Simulation summary

When an In atom (neighbours O at 2.13, 2.13, 2.14 and 2.16 Å; H at 1.78 Å; nearest metal Zn at 2.99 Å; 1.78 Å from the defect) at an O vacancy holding two H (charge 0; as two H on metals; the missing O was bonded to 1 In, 1 Ga and 1 Zn; nearest metals Ga at 1.9 Å, Zn at 2.3 Å, In at 2.5 Å, Ga at 2.8 Å and Ga at 3.1 Å) in amorphous InGaZnO4 is calculated with r2SCAN meta-GGA (remark: not checked against measurements; a learned potential made the glass; includes a lasting rearrangement of the glass; with the core hole its sign may differ), the initial-state In 1s core-level binding energy shift relative to the In average in the defect-free film is 0.37 eV and the In 1s binding energy shift in the initial-state approximation, relative to the same atom without the defect is -0.36 eV.